According to DFT (PBE), vanadium replacing Sn in Ba2 O6 Sn1 Zr1 (P4/mmm) (on 1 of 4 sublattice sites) has a lattice parameter a of 5.918 Å, a unit-cell parameter c of 4.197 Å, an average distance from the impurity site to the 6 nearest atoms of 2.003 Å and a volume change per atom of -1.505 %.

According to DFT (LDA), a freestanding sheet of tetragonal FeTe (P4/nmm) (2-layer stack) has a total magnetic moment per atom of 1.0 μB/atom.

At the PET-OMat-S (machine-learned potential) level, neutral H at an interstitial site (Hᵢ) in ordered W₀.₅Mo₀.₅ (Cmme) (36-site supercell, μ_Mo at the Mo-rich limit) shows an E_f of 0.5 eV.

At the WC level, a freestanding sheet of Br4 Cd1 Mn1 shows an ionization energy of 5.9 eV.

At the HSE06@PBE level, a (001) slab of rocksalt AgCl (14.0 Å thick layer) shows a theoretical band-gap energy of 2.5 eV. In experiments on bulk AgCl (Fm-3m), the band gap is 3.2 eV (298 K).

According to DFT (PBE), a (100) slab of O2 Si1 (P2₁) (4.4 Å thick layer) has a surface energy σ of 0.5 J m⁻². When O2 Si1 (amorphous) is measured, the mean surface energy is 0.27 J/m² (surface enthalpy).

According to rigid-ion Morse (force field), SrCa3Al6O13 (R3m) has an isotropic shear modulus μ (Hill approximation) of 24.90 GPa, a VRH Young's modulus of 68.60 GPa, a maximum phonon frequency at Γ (simulation cell) of 845.1 cm⁻¹ and an enthalpy of mixing ΔH_mix from the I-43m end members Ca₄Al₆O₁₃ and Sr₄Al₆O₁₃ of 2.532 meV per atom.

At the optB88-vdW level, 1T-HfS2 (P-3m1) shows an average volume per atom of 22 Å³/atom.

At the MACE-MPA-0 (machine-learned potential) level, a neutral vacant Al site (Va_Al) in Al1 Cs1 O2 (Fd-3m) (32-site supercell, all Δμ = 0 relative to the elemental phases) shows an E_f of 12.2 eV.

According to DFT (PBEsol), a (010) slab of Ag2 Cl5 Na3 (Immm) (5.5 Å thick layer) has an ionization energy of 5.3 eV.

According to DFT (r2SCAN), neutral Li at an interstitial site (Liᵢ) in C5 Si3 Ti2 (P3m1) (30-site supercell, all Δμ = 0 relative to the elemental phases) (remark: doubtful: the cells may differ in a second way, such as a distortion that only some of them made, so their differences needn't come from the stated change) has an E_f of 1.2 eV.

According to DFT (LDA), a (100) slab of ordered Ge₀.₅Si₀.₅O₂ (Pmn2₁) (8.3 Å thick layer) has a nearest-neighbor distance averaged over all atoms of 1.739 Å, a film thickness measured between the outermost atomic centers of 7.472 Å and a separation of the closest pair of atoms of 1.645 Å.

According to DFT (PBEsol), a (110) slab of ordered Mg₀.₅Zn₀.₅O (P4/mmm) (8.5 Å thick layer) has a nearest-neighbor distance averaged over all atoms of 2.110 Å, a film thickness measured between the outermost atomic centers of 6.487 Å and a separation of the closest pair of atoms of 2.094 Å.

According to DFT (r2SCAN), a (10-10) slab of N3 Nb1 Ta2 (P-62c) (13.5 Å thick layer) (remark: doubtful: it includes the strain energy of another functional's geometry) has a surface energy σ of 3.4 J m⁻².

At the DFT (r2SCAN) level, Ga1 Hf1 Zr1 (Ima2) shows a density ρ of 9.432 g/cc, a nearest-neighbor distance averaged over all atoms of 2.797 Å, a lattice parameter a of 5.337 Å, a b-axis length of 6.690 Å, a unit-cell parameter c of 6.695 Å and a Zr–neighbour distance averaged over the 5 closest atoms of 2.874 Å.

According to DFT (PBEsol), As1 K4 P1 Zn1 (R3m) has a conduction-band effective mass of 0.25 m_e.

At the PBE0@PBE level, neutral antisite Cd on the Mg sublattice (Cd_Mg) (site 1 of 3) in Cd1 Mg3 O6 Zn2 (P3m1) (simulation box of 36 atoms) shows a theoretical maximum bandgap in the neighbourhood of the Fermi energy of 2.728 eV and a theoretical energy of the lowest unoccupied state relative to the highest occupied state of 2.728 eV.

At the revTPSS level, the (100) surface of TaNbO5 (Pmn21) (7.7 Å film) shows an ionization energy of 6.5 eV.

At the Tersoff (force field) level, ordered Si₀.₈₇₅Ge₀.₁₂₅ (R3) shows an average volume per atom of 19 Å³/atom.

According to DFT (LDA), neutral antisite Ge on the Si sublattice (Ge_Si) (next to 3 C and 1 Ge) in C1 Ge2 Si3 (P3m1) (simulation box of 24 atoms) has a mean radial shift ⟨Δr⟩ of the defect's first neighbours (negative if inward) of 0.135 Å and a largest displacement of a host atom of 0.172 Å.

According to hybrid DFT (HSE06), neutral antisite Al on the Sc sublattice (Al_Sc) (site 1 of 2) in ordered Sc₀.₆Al₀.₄N (C2/m) (simulation box of 30 atoms) has a theoretical maximum bandgap in the neighbourhood of the Fermi energy of 1.785 eV and a theoretical energy of the lowest unoccupied state relative to the highest occupied state of 1.785 eV.

According to PBE+D3(BJ), ordered In₀.₇₅Ga₀.₂₅Te₀.₂₅Se₀.₇₅ (Cm) has an In–neighbour distance averaged over the 4 closest atoms of 2.697 Å.

According to PET-MAD-S 1.6 (machine-learned potential), W substituting for Ti in HfTiN2 (P-6m2) (1 in 9) has a substitution energy of 2.9 eV.

According to SevenNet-0 (machine-learned potential), ordered Si₀.₇₅Ge₀.₂₅O₂ (P-4m2) has an average volume per atom of 18 Å³/atom.

According to MEAM (force field), a (10-10) slab of Co1 Cu1 (P6₃/mmc) (4.3 Å thick layer) has a surface energy σ of 1.5 J m⁻².

At the DFT (PBE) level, inverse perovskite Sr₃NSb shows an average volume per atom of 28 Å³/atom.

At the PBE0@PBE level, the (110) surface of HfSiO4 (I41/amd) (7.0 Å film) shows a theoretical minimum vertical band gap of 6.853 eV.

According to PET-MAD-S 1.6 (machine-learned potential), ordered In₀.₅Ga₀.₅As₀.₇₅Sb₀.₂₅ (R3m) has an average volume per atom of 27 Å³/atom.

At the DFT (PBEsol) level, Sn replacing Ga (Sn_Ga) (next to 3 As and 1 Sb) in As1 Ga2 In1 Sb2 (P3m1) (on 1 of 8 sublattice sites) shows an average DOS within approximately ±0.4 eV of the Fermi level of 0.146 states/eV per atom.

According to DFT (PBE), a (10-11) slab of mitrofanovite Pt₃Te₄ (R-3m) (3.5 Å thick layer) has a surface energy σ of 0.4 J m⁻².

At the DFT (LDA) level, a freestanding sheet of Nb1 S8 W3 (Cm) (2-layer stack) shows an average DOS within approximately ±0.2 eV of the Fermi level of 0.320 states/eV per atom.

At the rev-vdW-DF2+U level, Cl4 Fe1 Mn1 (C2/m) shows a total magnetic moment per atom of 1.5 μB/atom.